According to PBEsol ΔSCF on r2SCAN geometries, Pb on Al's site in alpha-Al2O3 in R-3c (charge -1, atom: Pb with 6 O at 2.19 to 2.47 Å, part of the defect) (remark: such values missed their lab check, which had only other elements; the frozen core may make Pb's shifts too large) has a Pb 4f core-level binding energy shift relative to substitutional Pb on the Al site in charge state +1 of -2.61 eV.